{"compound": "the Σ3 (111)[1-10] symmetric tilt grain boundary in diamond-cubic Si", "method": "r²SCAN", "remark": "from thin grains and few k-points, so it can be tenths of an eV off", "EHO − E_VBM(bulk) [eV]": 0.05, "lowest unoccupied state relative to the bulk CB minimum [eV]": 0.19}
{"compound": "gaseous Zn2(C6H19N4Si)2(Et)2 (C6H19N4Si has SMILES CN(C)[Si]([NH-])(N(C)C)N(C)C)", "system": "from the crystal with space group P21/c, 2 formula units per primitive cell", "method": "rev-vdW-DF2", "electric dipole moment [D]": 0.00, "⟨Zn–C⟩ [Å]": 1.977, "⟨Zn–N⟩ [Å]": 2.204}
{"compound": "aqueous conversion of [WO2(OH)2(H2O)2] (distorted octahedral, singlet) to [WO2(OH)2] (tetrahedral, singlet)", "system": "balanced by liquid water", "method": "LC-ωPBE-D3(BJ)/SMD//B3LYP-D4 with no outer waters", "remark": "not checked against measurements", "standard free energy change ΔG° at 25 °C [kJ mol⁻¹]": -1.0}
{"compound": "gaseous SnHI2", "system": "name: hydridodiiodotin", "method": "B2GP-PLYP-D3(BJ)//ωB97X-D3(BJ)", "remark": "not checked against measurements; probably a little low, as the bonds to iodine come out too short", "EA_vert [eV]": 2.53, "vertical detachment energy of the anion [eV]": 3.58}
{"compound": "AlN(10-10) with each surface Al terminated by one F and each surface N by one H", "system": "etch step *AlF + HCl(g) → *AlF-Cl + H (on 1 N) (HCl splitting its H-Cl bond), 0.93 nm² cell", "method": "r²SCAN+rVV10", "remark": "charges from the smooth valence density", "sum of the Bader charges of the atoms from the gas phase at the TS [e]": -0.15, "Σq_Bader (gas-derived atoms, products adsorbed) [e]": -0.44}
{"compound": "amorphous ternary oxide containing indium and zinc in a mole ratio of 1 to 5", "system": "Zn atom (bonded to 4 O; 3.63 Å from the defect) at an O vacancy holding one H (charge +1; as H on metal; the missing O was bonded to 1 In and 4 Zn; nearest metals Zn at 1.8 Å, Zn at 2.2 Å, In at 2.2 Å, Zn at 2.6 Å and Zn at 2.7 Å)", "method": "r²SCAN", "remark": "such values missed their lab check; a learned potential made the glass", "electric quadrupole interaction constant C_Q(⁶⁷Zn) [MHz]": -19.2, "η (EFG)": 0.16}
{"compound": "B20 RuSi", "system": "point defect O_{i}", "method": "r²SCAN with HSE06 band edges", "remark": "a further charge may be stable; a lower state may be missing; this method missed its lab check", "only stable charge state [e]": 0.00}
{"compound": "[CrO2(O2)(OH)]⁻ anion in water", "system": "roughly trigonal bipyramidal, singlet, ligand bound by 2 O; ligand, in any protonation state: peroxide", "method": "ωB97M-V/SMD//B3LYP-D4 with 12 explicit outer waters", "net intrinsic atomic orbital charge of the outer-sphere water molecules [e]": -0.13}
{"compound": "gaseous VH4", "system": "name: vanadium tetrahydride", "method": "ωB97X-D3(BJ)", "net atomic charge of vanadium in the Hirshfeld scheme [e]": 0.44, "Hirshfeld charge q(H) per atom [e]": -0.11, "Hirshfeld spin on V": 1.10, "Hirshfeld spin population ρ_spin of each H": -0.03}
{"compound": "a-SiCN:H with 39 at.% H (modeled as Si36N22C28H54)", "system": "reaction Si-H + HF → Si-F + H2 of one molecule with one Si-H bond, mean over 3 typical bonds", "method": "rev-vdW-DF2 on r²SCAN+rVV10 geometries", "remark": "barely checked against measurements; the glass is a bond-switching model; probably about 0.2 eV too low, to judge by coupled cluster on molecules", "transition-state energy relative to the gas-phase molecule and pristine glass [eV]": 1.09, "activation energy relative to the molecule's lowest-energy state next to the bond [eV]": 1.45}
{"compound": "NiSi2(221)", "system": "fluorite structure, unreconstructed, terrace ending in a whole Si-Ni-Si layer, vicinal to (111), third lowest-energy edge termination in PBEsol at midway chemical potentials, whose least coordinated atom is Si with 4 neighbours, with 1 more Si atom per period than the crystal and its terraces would have", "method": "PBEsol", "remark": "not checked against measurements", "work function [eV]": 4.9}
{"compound": "first transition state in the aqueous cleavage of the Si-O bond of Si(OSi(OH)3)F2-OSi(OH)3 (a cluster model of SiO2) by water", "system": "3 further explicit waters, in pure water, associative path; at this point: Si-O forms", "method": "B3LYP-D4/C-PCM", "internuclear distance of the scissile Si–O bond to the leaving group [Å]": 1.612, "magnitude of the imaginary vibrational frequency [cm⁻¹]": 174, "length of the partially formed Si-O bond [Å]": 2.273, "angle of the bond being formed to the leaving-group bond [degrees]": 86}
{"compound": "pristine Ru(0001)", "system": "reaction Hf(NMe2)4 → Hf(NMe2)3* + NMe2* (Hf(NMe2)4 = tetrakis(dimethylamido)hafnium) at a full inhibitor layer of 1,2,4-triazole (bound by triazole → C2H3N3*; 3.8 per nm²), less one molecule per cell,, 1.57 nm² cell", "method": "r²SCAN+rVV10", "remark": "not checked against measurements; the inhibitors move aside, over an unknown barrier", "energy change of reaction from isolated reactants to adsorbed products [eV]": -2.13}
{"compound": "O2 on Si-terminated Mo3Si(110)", "method": "RPBE//rev-vdW-DF2", "remark": "the same calculation in rev-vdW-DF2 missed its lab check", "energy of adsorption (negative = exothermic) [eV]": -1.83, "formation energy with H2O(g) and H2(g) as reference states [eV]": 2.89}
{"compound": "a-In–Ga–Zn–O with cation ratio In:Ga:Zn = 1:2:1", "system": "O atom (bonded to 1 In, 1 Ga and 1 Zn; 3.29 Å from the defect) at an O vacancy holding one H (charge -1; as H on metal; the missing O was bonded to 1 In, 1 Ga and 1 Zn; nearest metals Ga at 1.7 Å, In at 2.1 Å, Zn at 2.5 Å, Ga at 2.9 Å and Ga at 3.1 Å)", "method": "LAK on r²SCAN geometries", "remark": "such values missed their lab check; a learned potential made the glass; it may ionize in a larger cell; metals trap two of the electrons, and in HSE06 such forms are almost never as stable as charge +1", "C_Q(¹⁷O) [MHz]": 5.04}
{"compound": "the aqueous oxidation of the Ge-Sn bond of GeF3-SnH3 (a cluster model of GeSn) by HO2⁻", "system": "3 further explicit waters, etchant at 1 mol/L", "method": "ωB97M-V/SMD//B3LYP-D4", "remark": "this method missed its lab check", "electronic energy ΔE of the prereaction complex referenced to the free reactants [kJ mol⁻¹]": 5.2, "ΔE_elec of the product complex vs. separated reactants [kJ mol⁻¹]": -485.9}
{"compound": "α-cristobalite-type SiO2(101) with a surface NH2 concentration of 4.9 × 10¹⁸ m⁻²", "system": "C atom (in C9H24HfN3; bonded to 2 H, N and C; one of 3 alike) of the adsorbed product of the step N-H* + Hf(NEtMe)4 → N-Hf(NEtMe)3* + HNEtMe, coverage 0.61 per nm²", "method": "r²SCAN ΔSCF on r²SCAN+rVV10 geometries", "remark": "not checked against measurements; one of several forms of this termination; the surface is metastable, as it has a lower form; the product may have lower forms", "carbon 1s core-electron binding energy shift (ΔCEBE) from C bonded to 2 H, N and C in gaseous tetrakis(ethylmethylamino)hafnium [eV]": -0.99, "initial-state part of the C 1s shift (relative to C bonded to 2 H, N and C in gaseous Hf(NEtMe)4) [eV]": -0.37, "final-state (screening) part of the C 1s shift (relative to C bonded to 2 H, N and C in gaseous Hf(NEtMe)4) [eV]": -0.62}
{"compound": "CO adsorbate on the silicon-terminated (112) face of tetragonal-phase WSi2", "method": "RPBE//rev-vdW-DF2", "remark": "the same calculation in rev-vdW-DF2 missed its lab check", "energy of adsorption (negative = exothermic) [eV]": -0.40, "reaction energy to form it from the gases CH4, H2O and H2 [eV]": 2.32}
{"compound": "HfCp2Me2 adsorbed on hydroxylated α-Al2O3(0001), with 15.3 bridging OH per nm²", "system": "coverage 0.73 per nm², intact", "method": "r²SCAN+rVV10", "remark": "not checked against measurements", "adsorption energy, defined as E(adsorbate/surface) − E(surface) − E(free adsorbate) [eV]": -0.92}
{"compound": "hexagonal ZnO", "space_group": "P63mc, no. 186", "system": "wurtzite structure, in shear on (11-22) along [11-2-3], other stresses relaxed", "method": "r²SCAN", "strain perpendicular to the slip plane at a shear strain of 1.4% [%]": 0.0, "strain perpendicular to the slip plane at a shear strain of 3.5% [%]": 0.0, "strain perpendicular to the slip plane at a shear strain of 7% [%]": 0.2, "strain perpendicular to the slip plane at a shear strain of 10.5% [%]": 0.4, "strain perpendicular to the slip plane at a shear strain of 14% [%]": 0.7, "strain perpendicular to the slip plane at a shear strain of 15.9% [%]": 0.9}
{"compound": "H2O* + O* → 2 OH* on the Ir(211) surface", "method": "harmonic transition-state theory on r²SCAN+rVV10//rev-vdW-DF2", "remark": "the same calculation in rev-vdW-DF2 missed its lab check on barriers", "log₁₀(k1/s⁻¹), forward step, per site with θ = 1 for each adsorbed reactant, T = 200 °C": 8.5, "log₁₀(k1/s⁻¹), forward step, per site with θ = 1 for each adsorbed reactant, T = 300 °C": 9.1, "log₁₀(k1/s⁻¹), forward step, per site with θ = 1 for each adsorbed reactant, T = 400 °C": 9.4, "log10 of the site-normalized backward rate constant in s⁻¹ at unit coverages, 300 °C": 5.7}
{"compound": "amorphous ternary oxide containing indium and zinc in a mole ratio of 2 to 1", "system": "O atom (bonded to 3 In and 1 Zn; 3.14 Å from the defect) at interstitial H (charge -1; as a hydroxyl; nearest metals In at 2.6 Å, Zn at 2.7 Å, In at 2.7 Å, In at 2.7 Å and Zn at 2.8 Å)", "method": "r²SCAN", "remark": "such values missed their lab check; a learned potential made the glass; it may ionize in a larger cell; metals trap two of the electrons, and in HSE06 such forms are almost never as stable as charge +1", "C_Q(¹⁷O) [MHz]": -1.75, "η (EFG)": 0.80}
{"compound": "rhombohedral Sb2Te3", "space_group": "R-3m, no. 166", "system": "point defect As_{Te}, on the 6c site with 3 Sb neighbours at a mean 3.00 Å", "method": "r²SCAN+rVV10", "Bader charge on As for defect charge state q = -1 [e]": -0.42}
{"compound": "formation of SiF4 and SiH4 from HF and SiF3(SiH3) in aqueous solution", "system": "undissociated molecules at 1 mol/L in pure water, no explicit solvent", "method": "DLPNO-CCSD(T)/CBS//B3LYP-D4 plus ωB97M-V/SMD solvation", "remark": "checked against only a few measurements; the continuum hydrates HF too weakly", "reaction Gibbs energy ΔrG at 25 °C [kJ mol⁻¹]": -133.4}